crystal, symmetry, theory, remark, result
tetragonal ordered CaIn0.5Ga1.5Al2, P-4m2, r2SCAN, -, absorption of a small sphere in water (400 to 700 nm) 8.6 μm²/μm³; absorption of a small sphere in water (700 to 1350 nm) 4.7 μm²/μm³
hexagonal ordered Ba0.25Ca0.75Te, P63/mmc, r2SCAN+rVV10, -, hole mass (in the ab plane) 0.94 m_e; hole mass (along c) 0.21 m_e
orthorhombic Ba3In4Pd4, Immm, r2SCAN, "metallic, and in good metals electrons carry most of the heat", bulk over shear modulus 3.12; longitudinal sound speed 3.30 km/s; transverse sound speed 1.56 km/s; mean sound speed 1.76 km/s; Debye temperature 177 K; minimum lattice thermal conductivity 0.41 W/(m K)
CeS3, P21/m, r2SCAN, -, r2SCAN gap without the coupling 0.87 eV
monoclinic Se6Ta2Zr, C2/m, r2SCAN+rVV10, -, interband ε2 (0.5 eV) 6.3; interband ε2 (0.75 eV) 4.4; interband ε2 (1 eV) 9.8; interband ε2 (1.25 eV) 12; interband ε2 (1.5 eV) 13; interband ε2 (2 eV) 7.3
rhombohedral Ca3CuPt8, R3m, r2SCAN, -, formation energy -0.77 eV/atom
tetragonal AlRh2Zn, P4/mmm, r2SCAN, -, mean Bader basin volume (Rh) 18.7 Å³; mean Bader basin volume (Zn) 10.5 Å³; mean Bader basin volume (Al) 4.9 Å³
monoclinic ordered La3NSe1.5S0.5, C2/m, HSE06, -, calculated band gap 0.00 eV
tetragonal Cu3Si, I4/mmm, r2SCAN, -, reflectance (450 nm) 51 %; reflectance (550 nm) 62 %; reflectance (633 nm) 77 %; reflectance (650 nm) 79 %
Ni3RhZn4, Pmmm, r2SCAN, -, permittivity at 633 nm (ε1) -7.3; permittivity at 633 nm (ε2) 19
monoclinic Ir2Sr3Zn4, C2/m, r2SCAN, -, elastic constant (C46) -3.4 GPa
monoclinic Ce2PuRb3Se6, C2/m, r2SCAN+rVV10, -, other spins edge below the valence band top 1.59 eV; other spins edge above the conduction band bottom 0.79 eV
tetragonal Ga3Pd4SnSr2, P-4m2, r2SCAN, -, permittivity at 633 nm (ε1) -14; permittivity at 633 nm (ε2) 9.8
monoclinic CuGa2O12Se4, P21/c, r2SCAN+U+rVV10, -, formation energy -1.22 eV/atom
tetragonal AlGa2La3, P4/mmm, r2SCAN, -, permittivity at 633 nm (ε1) -3.0; permittivity at 633 nm (ε2) 21
TiCoRuGa, F-43m, r2SCAN, -, permittivity at 633 nm (ε1) 9.2; permittivity at 633 nm (ε2) 26